First-principles data

r2SCAN+rVV10 run on CsSrMn3As3 (P4/nmm) finished: largest local moment = 3.91 μB, saturation magnetic polarisation Js = 0.00 T, ferromagnetic stabilization energy relative to the lowest competing magnetic order = -426 meV per magnetic atom
HSE06+D3 run on Li2ZrF6 (R-3) finished: net magnetization = 0.00 μB per atom
r2SCAN meta-GGA run on In2O2(CN2) (P2/m) finished: net magnetization = 0.00 μB per atom
an optimally tuned hybrid (PBE-based) run on KCdP (P-6m2) finished: tuned amount of Fock exchange in the short range = 21.3 %, spread Ω of the Wannier function used in the optimal tuning = 3.63 Å²